First-principles data

Compound  Space group  Case  Functional  Remark  Isotropic ¹⁷⁷Hf hyperfine coupling a [MHz]  Axial ¹⁷⁷Hf hyperfine coupling b (A∥ = a + 2b) [MHz]
monoclinic HfO2  P2_1/c, no. 14  (Y_Hf + Mg_Hf) complex, charge 0, spin 1/2, about C1 symmetry, nucleus: Hf with 7 O at 2.09 to 2.26 Å, 3.1 Å from the atom with the most spin  r²SCAN on HSE06 geometries  the isotropic part lacks core polarization  -8.16  0.31